Computed values

r²SCAN predicts that a N interstitial in c-Si (charge 0, Cs symmetry, local vibrational mode: the 3rd highest of 4, mostly of atoms other than the defect's N) has a harmonic frequency shift on substituting ³⁰Si for ²⁸Si at a neighboring site 1.73 Å from the defect N atom of -8.3 1/cm.

r²SCAN predicts that a complex of a P-for-C substitution and a C interstitial in 4H-SiC (4H polytype, charge -1, C1 symmetry, local vibrational mode: the highest of 2, an asymmetric C-C-Si stretch) has a change in harmonic wavenumber when the defect's carbon-12 atom is replaced by carbon-13 of -34.6 1/cm and a harmonic isotope shift ν(¹³C) − ν(¹²C) for one C neighbor 1.47 Å from the defect's C of -13.3 1/cm.

r²SCAN gives C on Al's site next to interstitial O in α-Al2O3 (R-3c) (charge -3, C1 symmetry, local vibrational mode: the 2nd highest of 3, mainly a stretch of O-C) (remark: its lab check passed, but had no case like this) a change in harmonic wavenumber when the defect's carbon-12 atom is replaced by carbon-13 of -38.2 1/cm, a harmonic ¹⁶O → ¹⁸O isotope shift for the defect O atom of -3.0 1/cm and a ¹⁶O → ¹⁸O isotope shift of the harmonic frequency for an O atom 1.27 Å from the defect C atom of -27.9 1/cm.

r²SCAN gives Be on Ga's site next to interstitial H in wurtzite GaN (P63mc) (charge 0, C3v symmetry, local vibrational mode: the highest of 5, mainly a stretch of N-H) a H→D isotope shift of the defect's harmonic vibrational frequency of -966.1 1/cm, a H/D wavenumber ratio in the harmonic approximation on deuteration of the defect of 1.373 and a Δω_harm (¹⁴N → ¹⁵N at an N site 1.01 Å from the defect H) of -6.9 1/cm.

r²SCAN gives a complex of a C-for-N substitution and an O interstitial in β-Si₃N₄ (P6₃/m) (charge +2, C1 symmetry, local vibrational mode: the highest of 2, shared by the defect's O and C) a change in harmonic wavenumber when the defect's carbon-12 atom is replaced by carbon-13 of -29.7 1/cm and a harmonic ¹⁶O → ¹⁸O isotope shift for the defect O atom of -17.1 1/cm.

r²SCAN gives a complex of a C-for-Si substitution and a C-for-Si substitution in α-quartz SiO₂ (charge +1, C1 symmetry, local vibrational mode: the 3rd highest of 5) (remark: its lab check passed, but had no case like this) a harmonic isotopic shift Δν of the doubly labelled ¹³C₂ defect relative to the ¹²C₂ defect of -38.2 1/cm.

r²SCAN predicts that Cu on Zn's site next to interstitial H in wurtzite ZnO (P63mc) (charge +1, Cs symmetry, local vibrational mode: the 3rd highest of 4, a bend or wag of H across its bond to O) has a ¹⁶O → ¹⁸O isotope shift of the harmonic frequency for an O atom 0.97 Å from the defect H atom of -3.7 1/cm.

r²SCAN predicts that interstitial C in monoclinic HfO2 (P21/c) (charge +1, C1 symmetry, local vibrational mode: the highest of 2) (remark: its lab check passed, but had no case like this) has a change in harmonic wavenumber when the defect's carbon-12 atom is replaced by carbon-13 of -27.3 1/cm.

r²SCAN gives a N interstitial in c-In₂O₃ (charge +3, C2 symmetry, local vibrational mode: the highest of 3) (remark: its lab check passed, but had no case like this) a change in harmonic vibrational frequency on ¹⁵N labelling of the ¹⁴N atom of the defect of -22.3 1/cm.

r²SCAN predicts that B on Al's site next to interstitial H in wurtzite AlN (P63mc) (charge -1, Cs symmetry, local vibrational mode: the highest of 5, mainly a stretch of B-H) has a H→D isotope shift of the defect's harmonic vibrational frequency of -661.6 1/cm, a H/D wavenumber ratio in the harmonic approximation on deuteration of the defect of 1.376 and a Δω_harm (¹¹B→¹⁰B at defect B) of 5.8 1/cm.

r²SCAN predicts that a Si-for-Ga substitution in cubic GaAs (charge +1, Td symmetry, local vibrational mode: the only one, 3-fold degenerate) has a ²⁸Si→³⁰Si isotope shift of the harmonic frequency for the defect's Si atom of -10.2 1/cm.

r²SCAN predicts that a Si antisite on the Hf site in zircon-type HfSiO₄ (charge 0, Cs symmetry, local vibrational mode: the 3rd highest of 4, mostly of atoms other than the defect's Si, in a phonon gap) (remark: its lab check passed, but had no case like this; the structure may be metastable in r2SCAN) has a ¹⁶O → ¹⁸O isotope shift of the harmonic frequency for an O atom 1.79 Å from the defect Si atom of -15.0 1/cm.

r²SCAN gives a Si-for-Y substitution in cubic Y₂O₃ (charge +1, C2 symmetry, local vibrational mode: the 3rd highest of 4) (remark: its lab check passed, but had no case like this) a ²⁸Si→³⁰Si isotope shift of the harmonic frequency for the defect's Si atom of -10.5 1/cm.

r²SCAN predicts that N on O's site next to N on O's site in HfZrO4 (Pc) (polar orthorhombic phase, Hf and Zr in alternate (001) planes, charge +4, at a 4-fold site of O, C1 symmetry, local vibrational mode: the only one, mainly a stretch of N-N) (remark: its lab check passed, but had no case like this) has a harmonic isotopic shift on replacing both ¹⁴N atoms of the defect with ¹⁵N of -74.4 1/cm.

r²SCAN gives a complex of a H interstitial and a H interstitial in hexagonal La₂O₃ (charge +2, at a 4-fold site of O, C1 but nearly Cs symmetry, local vibrational mode: the 6th highest of 6, shared by the defect's H and H) a harmonic isotopic wavenumber shift for H → D substitution at both H sites of the defect of -274.7 1/cm and a ν(H)/ν(D) (harmonic, H → D at both defect H atoms) of 1.398.

r²SCAN gives a complex of a H interstitial and an O interstitial in monoclinic Ga₂O₃ (charge -1, C1 but nearly Cs symmetry, local vibrational mode: the 3rd highest of 5, a bend or wag of H across its bond to O) a harmonic ¹⁶O → ¹⁸O isotope shift for the defect O atom of -1.8 1/cm.

r²SCAN gives Cl on O's site next to N on O's site in monoclinic ZrO2 (P21/c) (charge +3, at a 3-fold site of O, C1 symmetry, local vibrational mode: the only one, mainly a stretch of O-N) (remark: its lab check passed, but had no case like this) a change in harmonic vibrational frequency on ¹⁵N labelling of the ¹⁴N atom of the defect of -18.6 1/cm and a ¹⁶O → ¹⁸O isotope shift of the harmonic frequency for an O atom 1.38 Å from the defect N atom of -24.7 1/cm.

r²SCAN gives a complex of a C-for-S substitution and a H interstitial in 2H-WS₂ (2H polytype, at the measured lattice, charge -1, C3v symmetry, local vibrational mode: the 4th highest of 4, 2-fold degenerate) a H→D isotope shift of the defect's harmonic vibrational frequency of -51.5 1/cm, a H/D wavenumber ratio in the harmonic approximation on deuteration of the defect of 1.098 and a change in harmonic wavenumber when the defect's carbon-12 atom is replaced by carbon-13 of -19.4 1/cm.